Calculated properties

When orthorhombic ordered Ba0.5Sr0.5RuO3 [Pmma, #51] (ordered, space group Pmma, 67% unlike pairs) is calculated with r²SCAN (remark: doubtful: it includes the strain energy of another functional's geometry), the enthalpy of formation is -1.96 eV per atom. We ran PBE on KBiHf2Se6 [P4/mmm] and found that its enthalpy of formation is -0.81 eV per atom. When ScTaO4 [P-4m2] is calculated with SevenNet-0 (machine-learned potential), the enthalpy of formation is -3.07 eV per atom. We ran PET-OMAD-S (machine-learned potential) on orthorhombic ordered Ga0.5Al0.5P0.5Sb0.5 [Pmm2, #25] and found that its enthalpy of formation is -0.24 eV per atom. When tetragonal PbSi2C3 [I-4m2, #119] is calculated with LDA, the enthalpy of formation is 0.43 eV per atom. When Tl2InSbS4 [P-42m] is calculated with PET-OMAD-S (machine-learned potential), the enthalpy of formation is -0.21 eV per atom. When cubic TiSrO3 is calculated with PBEsol, the enthalpy of formation is -3.28 eV per atom. When it is measured, the formation enthalpy is -1672.4 kJ/mol (298 K). We ran r²SCAN on cubic ordered Si0.5Sn0.5 [Pm-3m, #221] and found that its enthalpy of formation is 0.69 eV per atom. When MgCeLuGe2 [Cmmm] is calculated with PBE (remark: doubtful: it includes the strain energy of another functional's geometry), the enthalpy of formation is -0.66 eV per atom. When hexagonal V6TbGe6 [P6/mmm, #191] is calculated with PBE, the enthalpy of formation is -0.44 eV per atom. When GeScInTe4 [I-4m2] is calculated with PBEsol, the enthalpy of formation is -0.45 eV per atom. When monoclinic Cr2F5 [C2/c, #15] is calculated with r²SCAN (remark: doubtful: it includes the strain energy of another functional's geometry), the enthalpy of formation is -2.92 eV per atom. We ran MACE-MPA-0 (machine-learned potential) on hexagonal Cr2Mo2CN3 [P-6m2, #187] (ordered, space group P-6m2, 15% unlike pairs) and found that its enthalpy of formation is -0.34 eV per atom. We ran PBE on rhombohedral AlInO3 [R3, #146] (remark: doubtful: it includes the strain energy of another functional's geometry) and found that its enthalpy of formation is -2.11 eV per atom. We ran LDA on Mo2W3N5 [P-6m2] (remark: doubtful: it includes the strain energy of another functional's geometry) and found that its enthalpy of formation is -0.59 eV per atom. When BaFe2HfO6 [R3] is calculated with PBEsol, the enthalpy of formation is -2.29 eV per atom. We ran BLYP on tetragonal ordered Sc0.8In0.2N [I4/mmm, #139] and found that its enthalpy of formation is -1.44 eV per atom. When trigonal GaSbO4 [P3_121, #152] is calculated with LDA (remark: doubtful: it includes the strain energy of another functional's geometry), the enthalpy of formation is -1.42 eV per atom. We ran PBEsol on orthorhombic InCuPI [I2_12_12_1, #24] and found that its enthalpy of formation is -0.18 eV per atom. When Ti2Nb3MoN6 [Cm] is calculated with PBEsol (remark: doubtful: it includes the strain energy of another functional's geometry), the enthalpy of formation is -1.26 eV per atom. We ran MACE-MPA-0 (machine-learned potential) on orthorhombic Ni5CoFeMn [Pmm2, #25] and found that its enthalpy of formation is -0.09 eV per atom. We ran MS2 on tetragonal CrHf4N5 [I4/m, #87] (remark: doubtful: it includes the strain energy of another functional's geometry) and found that its enthalpy of formation is -1.60 eV per atom. We ran PBE on orthorhombic ZrSiO4 [Pmn2_1, #31] (remark: doubtful: it includes the strain energy of another functional's geometry) and found that its enthalpy of formation is -2.79 eV per atom. As measured, ZrSiO4 (phase not stated) has a formation enthalpy of -2033 kJ/mol (298 K). We ran rVV10 on monoclinic ordered SnS0.5Te0.25Se0.25 [Pm, #6] and found that its enthalpy of formation is -0.47 eV per atom. We ran PBEsol on trigonal Ga5BP6 [P3m1, #156] and found that its enthalpy of formation is -0.28 eV per atom. We ran BLYP on Ta3NbC4 [Cmmm] and found that its enthalpy of formation is -0.66 eV per atom. We ran PBE+D3 on orthorhombic ordered In0.4Ga0.4Al0.2N [C222_1, #20] (remark: doubtful: it includes the strain energy of another functional's geometry) and found that its enthalpy of formation is -0.57 eV per atom. When orthorhombic Mn2Nd5B2C5 [Cmmm, #65] is calculated with PBE, the enthalpy of formation is 0.00 eV per atom. We ran PBEsol on monoclinic ordered Zn0.5Cd0.5In2Se4 [C2, #5] and found that its enthalpy of formation is -0.54 eV per atom. We ran rev-vdW-DF2 on trigonal As3Al3N4Sb2 [P3m1, #156] and found that its enthalpy of formation is -0.40 eV per atom. We ran LDA on hexagonal VWS2Te2 [P-6m2, #187] (remark: doubtful: it includes the strain energy of another functional's geometry) and found that its enthalpy of formation is -0.59 eV per atom. When Cd2FeGe2O7 [P-421m] is calculated with PBE+U, the enthalpy of formation is -1.71 eV per atom.